{"compound": "Ru (10-12) GB decorated with S on the contracted substitutional site", "method": "r²SCAN (on a learned potential's structure)", "resistance-area product [fΩ m²]": 0.5622}
{"compound": "formation of ClH2Si–InCl–Cl by insertion of InCl into ClH2Si–Cl", "method": "OrbMol (a learned potential, on PBE0 structures)", "E(TS) − E(separated reactants) for insertion [kJ mol⁻¹]": 119.23, "reaction energy ΔE [kJ mol⁻¹]": 28.79}